Crystal, System, Functional, Remark, net magnetic moment μ [μB/atom]
vanadium ditelluride, two-dimensional structure, DFT (PBE), doubtful, 0.30